Cu2SiS3(010) surface (space group Imm2, No. 44), slab thickness = 10.8 Å / HSE / ionization potential: 5.35 eV
CsBeBr3 (space group Cmc21), Se substituting for Br (next to 2 Be), 1 in 18 / r²SCAN / substitution energy: 2.17 eV
Hg2ZnTe3(11-20) surface (space group P3m1, No. 156), slab thickness = 4.5 Å / r²SCAN / surface energy: 0.14 J/m2
Sc4C2Bi (space group R-3m, No. 166), Cd_Bi, substituted fraction x = 1/4 / optB88-vdW (remark: doubtful: it includes the strain energy of another functional's geometry) / substitution energy: 0.49 eV